Q: What does r2SCAN+U give for VO2(M1) in P2_1/c?
A: The highest magnetic moment on any atom is 0.78 μB, the saturation magnetic polarisation Js is 0.00 T and the energy gain of the FM state over the most stable alternative spin configuration is -3.9 meV per magnetic atom.

Measurements on CuBr2 (monoclinic, C2/m) find a density of 4.77 g/cm³ (298 K).
Q: What does rev-vdW-DF2 give for tetragonal CuBr2 in I-4?
A: The density is 4.26 g cm⁻³.

Q: What does r2SCAN+rVV10 give for cubic Dy3AgC in Pm-3m (remark: 4f moments left out)?
A: The highest magnetic moment on any atom is 0.08 μB, the saturation magnetic polarisation Js is 0.06 T, the absolute value of the spin polarization at EF is 49 % and the energy gain of the FM state over the most stable alternative spin configuration is 14.1 meV per magnetic atom.

Q: What does r2SCAN+U give for rhombohedral MgNiO2 in R-3m?
A: The highest magnetic moment on any atom is 1.69 μB, the saturation magnetic polarisation Js is 0.00 T and the energy gain of the FM state over the most stable alternative spin configuration is -3 meV per magnetic atom.

Q: What does r2SCAN+rVV10 give for tetragonal NaZnP in P4/nmm?
A: The magnetic moment is 0.0 μ_B/atom.

Task: estimate the r2SCAN meta-GGA result for monoclinic NaCa3TiO5 in C2/m.
Answer: highest magnetic moment on any atom 0.63 μB, saturation magnetic polarisation Js 0.00 T and energy gain of the FM state over the most stable alternative spin configuration -6 meV per magnetic atom

Q: What does r2SCAN meta-GGA give for tetragonal CaVN2 in P4/nmm?
A: The magnetic moment is 0.2 μ_B/atom.

Q: What does HSE06 hybrid DFT give for Ba2HgWO6 in I4/m?
A: The calculated minimum direct energy gap is 3.78 eV, the density is 8.38 g cm⁻³ and the E_hull (compound itself excluded from the hull) is 79 meV per atom.

Q: What does r2SCAN meta-GGA give for orthorhombic BeCN2 in Cmc2_1?
A: The ΔEf is -0.5 eV per atom.

Task: estimate the PBE+U result for orthorhombic ZnMnO2 in Pna2_1.
Answer: calculated E_gap 1.0 eV

Q: What does a fit to the RPA's screening (on r2SCAN's bands) give for monoclinic Al3BN4 in Pm?
A: The range-separation parameter of the model dielectric function is 1.43 Å⁻¹.

Q: What does r2SCAN+rVV10 give for monoclinic MgMoO3(SeO3) in P2_1?
A: The cell volume per atom is 12 Å³/atom.